With r2SCAN on HSE06 geometries, we obtain for Nb substituting for Ga (NbGa) in wurtzite gallium(III) nitride (No. 186) (charge +1, spin 1/2, about C1 symmetry, nucleus: Ga with 4 N at 1.93 to 1.97 Å, 3.18 Å from the atom with the most spin) (remark: the isotropic part lacks core polarization; in a test radical the isotropic part was over 25% off the all-electron value) a ⁶⁹Ga isotropic hyperfine coupling of 129 MHz and a Ga-69 dipolar hyperfine constant A_dip (A∥ = A_iso + 2A_dip) of 3.63 MHz.